Calculated properties

With HSE12, we obtain for a neutral La vacancy in LaPdGaN [P4/nmm] (32-atom cell) a N(E) within ~0.4 eV of E<sub>F</sub> of 0.219 states/eV per atom.
With hybrid DFT (HSE06), we obtain for V<sub>4</sub>Pd<sub>5</sub>(001) [I4/mmm] (3.7 Å slab) a N(E) within ~0.2 eV of E<sub>F</sub> of 0.815 states/eV per atom.
With DFT (PBEsol), we obtain for a Co<sub>S</sub>[0] center (3-fold site) in Co<sub>4</sub>InS<sub>8</sub> [F-43m] (pure-element reservoirs, 26-atom supercell) a defect formation enthalpy ΔH<sub>f</sub> of 2.86 eV.
Calculations on In<sub>2</sub>Al<sub>3</sub>P<sub>3</sub>Sb<sub>2</sub> [R3m] with HISS yield a theoretical band gap of 0.56 eV.
With DFT (r2SCAN), we obtain for YSc<sub>2</sub>AlInN<sub>5</sub> [C2/m] a mean In–neighbor distance (6 nearest neighbors) of 2.309 Å and a mean Al–neighbor distance (6 nearest neighbors) of 2.171 Å.
Calculations on CoTi<sub>2</sub>S<sub>4</sub>(010) [C2/m] (6.6 Å slab) with vdW-DF (remark: doubtful: it includes the strain energy of another functional's geometry) yield a surface energy per unit area of 0.83 J/m2.
Calculations on a V<sub>Zn</sub>[0] center in CdZn<sub>2</sub>STe<sub>2</sub> [C222] (24 atoms/cell) with DFT (PBEsol) yield a N(E) within ~0.4 eV of E<sub>F</sub> of 0.366 states/eV per atom.
Calculations on a Ta<sub>Ni</sub> center in rhombohedral nickel carbide (doped with 16.7% tantalum) with BLYP (remark: doubtful: the average over energy may be far from the value at the Fermi level itself, and can even change the other way) yield a N(E) within ~0.4 eV of E<sub>F</sub> of 0.572 states/eV per atom.